Computed values

Q: What does r2SCAN give for the (0 0 1) surface of NbScP (Pnma, no. 62)?
A: The workfunction is 3.53 eV.

Q: What does r2SCAN+rVV10 give for half-Heusler MgNiSb (F-43m)?
A: The magnetic moment is 0.00 μ_B/atom.

Q: What does r2SCAN give for PrZn2Ga2 (I4/mmm)?
A: The charge-current spin polarization Pj (majority spin positive) is 0.00 %, the smallest principal value of the plasma frequency tensor is 5.09 eV, the ωp (maximum over directions) is 5.39 eV, the ρ0λ is 16.6 10⁻¹⁶ Ω m², the resistivity–mean free path product along the most favorable axis is 16.2 10⁻¹⁶ Ω m² and the resistivity × electron MFP, worst axis is 16.9 10⁻¹⁶ Ω m².

Task: estimate the r2SCAN, with independent particles result for RuCr2 (Fd-3m, no. 227).
Answer: extinction coefficient k of the film at 193 nm 2.84, optical constant n of the film at a wavelength of 193 nm 0.76 and absorber thickness for OD = 3 at λ = 193 nm 40 nm

Q: What does r2SCAN+rVV10 give for Ca3Au (Pnma)?
A: The energy width ΔE of the transparent range above the lowest plasmon resonance is 0.00 eV, the bandwidth of hyperbolic dispersion is 0.00 eV, the C* (CIE L*C*h) is 5, the L* colour parameter is 85, the color coordinate a* is -1 and the color coordinate b* is 5.

Q: What does r2SCAN give for the (1 0 0) surface of Zn3Hf2 (Cmcm, no. 63)?
A: The workfunction is 3.72 eV.

Q: What does PBEsol give for the (210) surface of LaPdSn (Pnma)?
A: The surface formation energy is 1.01 J/m2.

Task: estimate the r2SCAN+rVV10 result for ScBiSr2O6 (P2_1/c, no. 14).
Answer: r2SCAN phonon thermal conductivity in the a direction at 300 K from Boltzmann transport theory 3.77 W/mK, κL along b at 300 K (r2SCAN, phonon BTE) 3.66 W/mK, κL,c(300 K) from DFT (r2SCAN) + phonon BTE 3.92 W/mK, phonon MFP at 50% of cumulative κL at 300 K from the Boltzmann transport equation with r2SCAN 49.5 nm, Tr(κL)/3 of the isotopically pure material at 300 K (BTE, r2SCAN functional) 3.83 W/mK and r2SCAN BTE 4ph share of heat-carrying phonon scattering at T = 300 K 8.4 %

Q: What does r2SCAN give for the (0 0 1) surface of Co2FeB (Pnma, no. 62)?
A: The workfunction is 4.57 eV.

Q: What does r2SCAN+rVV10 give for the (1 0 1) surface of Ga2BiSe4 (P4/nnc, no. 126)?
A: The surface formation energy is 0.45 J/m2.

Task: estimate the r2SCAN with the gap of HSE06, with independent particles result for CaCoN (P42/mmc).
Answer: extinction coefficient k of the film at 193 nm 1.30 and optical constant n of the film at a wavelength of 193 nm 1.47

Task: estimate the r2SCAN result for the (1 1 -1) surface of Au2MgLi3 (C2/m, no. 12).
Answer: workfunction 2.93 eV